We ran r2SCAN+rVV10 on Ba6Ge2ON (Fm-3m) and found that its number of 5p electrons per barium atom in filled states is 5.9, its DOS-weighted average of E − E_F over occupied Ba 5p states is -13.26 eV, its number of 4s electrons per germanium atom in filled states is 1.8, its DOS-weighted average of E − E_F over occupied Ge 4s states is -6.76 eV, its number of 4p electrons per germanium atom in filled states is 4.0 and its DOS-weighted average of E − E_F over occupied Ge 4p states is -0.48 eV.

When C₈H₁₀CuN₈O₆ (P1̄, #2) is calculated with r2SCAN+rVV10, the number of 2p electrons per nitrogen atom in filled states is 3.3, the DOS-weighted average of E − E_VBM over occupied N 2p states is -5.44 eV, the number of 1s electrons per hydrogen atom in filled states is 0.6 and the DOS-weighted average of E − E_VBM over occupied H 1s states is -6.71 eV.

We ran r²SCAN on intermetallic ScIrZn₄ (F4̄3m, #216) and found that its number of 3d electrons per scandium atom in filled states is 2.2, its DOS-weighted average of E − E_VBM over occupied Sc 3d states is -2.58 eV, its number of 5d electrons per iridium atom in filled states is 8.4, its DOS-weighted average of E − E_VBM over occupied Ir 5d states is -2.68 eV, its number of 3d electrons per zinc atom in filled states is 9.9 and its DOS-weighted average of E − E_VBM over occupied Zn 3d states is -8.01 eV.

When the strontium manganese rhodium germanide Sr₂MnRh₃Ge₄ (P4̄m2, #115) is calculated with r²SCAN, the number of 3d electrons per manganese atom in filled states is 5.6, the DOS-weighted average of E − E_F over occupied Mn 3d states is -3.05 eV, the number of 4d electrons per rhodium atom in filled states is 8.5, the DOS-weighted average of E − E_F over occupied Rh 4d states is -2.61 eV, the number of 4s electrons per germanium atom in filled states is 1.5 and the DOS-weighted average of E − E_F over occupied Ge 4s states is -8.92 eV.